DFT results

Calculations on substitutional N at the O site in a-InGaZnO with In:Ga:Zn = 1:2:1 (on a threefold O site with Ga (1.82, 1.87 Å) and In (2.08 Å) neighbors in the defect-free host, Fermi energy at the conduction band edge, with respect to ½N2 and ½O2) with HSE06 (remark: a learned potential made the glass; not checked against measurements, and a related check on crystals missed; one site in one model) yield a defect formation energy E^f[X^q] for q = +1 of 6.22 eV and a defect formation energy E^f[X^q] for q = -1 of 3.96 eV. Calculations on substitutional N at the O site in a-InGaZnO with In:Ga:Zn = 3:2:1 (fourfold-coordinated O site, originally 1.87 Å from Ga, 2.04 and 2.09 Å from two Zn, 2.10 Å from In, Fermi level at the bottom of the conduction band, ½N2 and ½O2 as references) with r2SCAN (remark: a learned potential made the glass; not checked against measurements, and a related check on crystals missed; one site in one model; includes a lasting rearrangement of the glass) yield a defect formation energy E^f[X^q] for q = +1 of 5.98 eV.